Computed values

Task: estimate the DFT (PBEsol) result for ordered Na2Mo0.5W0.5O4 in F-43m (remark: doubtful).
Answer: electron effective mass 7.11 m₀